First-principles data

TASK predicts that sodium zinc orthosilicate in Pc, monoclinic has a theoretical TASK band gap indirectness (E_dir − Eg) of 0.20 eV.